Computed values

| formula | symmetry | case | method | remark | result | measured |
|---|---|---|---|---|---|---|
| Cs₂GeCl₃Br | I4mm, No. 107 | - | GGA-PBEsol | - | reciprocal of the direction-averaged inverse hole effective mass 0.206 mₑ | - |
| weberite Na₂NiCrF₇ | - | -1.5% biaxial strain parallel to (001), zero out-of-plane strain | r²SCAN | doubtful | reciprocal of the direction-averaged inverse hole effective mass 6.969 mₑ | - |
| C₄H₇I₂NSe₂ | Cc, No. 9 | fixed C₄H₇I₂NS₂ cell | GGA-PBEsol | - | reciprocal of the direction-averaged inverse hole effective mass 4.304 mₑ | - |
| Ag2SnCl6 | R-3 | -3% biaxial strain in the (0001) plane, other dimensions held | rev-vdW-DF2 | doubtful | reciprocal of the direction-averaged inverse hole effective mass 1.649 mₑ | - |
| SrCaO₄ | C2, No. 5 | - | GGA-PBEsol | - | reciprocal of the direction-averaged inverse hole effective mass 1.477 mₑ; Hill-averaged shear modulus G_H 39.45 GPa; VRH Young's modulus 102.8 GPa; Poisson's ratio (Hill) 0.303; speed of sound (longitudinal, polycrystalline) 6.005 km s⁻¹ | - |
| Mg₃ZnPb₂S₄Se₂ | P1, No. 1 | - | PBEsol+U | - | reciprocal of the direction-averaged inverse hole effective mass 1.078 mₑ | - |
| BiSb₃SeTe₅ | - | isolated sheet | r²SCAN | doubtful | reciprocal of the direction-averaged inverse hole effective mass 0.271 mₑ | - |
| Na2Ga2SeTe3 | Fmm2 | - | GGA-PBEsol | - | reciprocal of the direction-averaged inverse hole effective mass 0.471 mₑ | - |
| CsCl-type CsBr | Pm3̄m, No. 221 | (110)-plane biaxial strain: -1.6% | TPSS | doubtful | reciprocal of the direction-averaged inverse hole effective mass 1.306 mₑ | - |
| C₁₆H₁₆N₂Te₄ | P1̄, No. 2 | - | r2SCAN+D3(BJ)+SOC | doubtful | reciprocal of the direction-averaged inverse hole effective mass 2.058 mₑ | - |
| C10HgMn2O10 | P-1 | at 3 GPa | r2SCAN+rVV10 | - | reciprocal of the direction-averaged inverse hole effective mass 2.904 mₑ | - |
| wolframite-type InTaO₄ | - | (010)-plane biaxial strain: -2% | r²SCAN | doubtful | reciprocal of the direction-averaged inverse hole effective mass 2.087 mₑ | - |
| ZnCN₂ | R3̄m, No. 166 | - | rSCAN | doubtful | reciprocal of the direction-averaged inverse hole effective mass 0.873 mₑ | - |
| LaAlF6 | Fm-3m | -2% uniaxial strain along [110] | HSE | doubtful | reciprocal of the direction-averaged inverse hole effective mass 5.833 mₑ | - |
| hollandite TiO₂ | - | - | GGA-PBEsol | doubtful | reciprocal of the direction-averaged inverse hole effective mass 1.874 mₑ | TiO2 (anatase, I41/amd): hole mass 0.8 m_e (298 K) |
| Sr₂Ta₂O₇ | Cmcm, No. 63 | - | GGA-PBEsol | doubtful | reciprocal of the direction-averaged inverse hole effective mass 1.763 mₑ | - |
| Mg2CdS2Te | Cmc21 | +1.5% biaxial strain in the (001) plane | r²SCAN | doubtful | reciprocal of the direction-averaged inverse hole effective mass 1.952 mₑ | - |
| Cs6GaBAs4 | C2 | - | r2SCAN+D3(BJ) | doubtful | reciprocal of the direction-averaged inverse hole effective mass 2.071 mₑ | - |
| GeP₄S₇ | P3̄m1, No. 164 | - | rev-vdW-DF2 | doubtful | reciprocal of the direction-averaged inverse hole effective mass 0.366 mₑ | - |
| Sr₃Bi₂Se₄Te₂ | R3̄m, No. 166 | - | rVV10 | - | reciprocal of the direction-averaged inverse hole effective mass 0.623 mₑ; Hill-averaged shear modulus G_H 22.47 GPa; VRH Young's modulus 56.30 GPa; elastic tensor component C11 73.67 GPa; elastic tensor component C12 20.75 GPa | - |
| CdZn2Se2Te | P3m1 | - | r²SCAN | - | reciprocal of the direction-averaged inverse hole effective mass 0.294 mₑ | - |
| Zn₂SiO₄ | I4̄2d, No. 122 | uniaxial strain ε = -3% along [001] | DFT-LDA | - | reciprocal of the direction-averaged inverse hole effective mass 2.733 mₑ | - |
| Ga₅Al₃Se₇S | P3m1, No. 156 | - | N12 | - | reciprocal of the direction-averaged inverse hole effective mass 0.503 mₑ | - |
| ZrW2Se8 | P-3m1 | - | mTASK | - | reciprocal of the direction-averaged inverse hole effective mass 0.633 mₑ | - |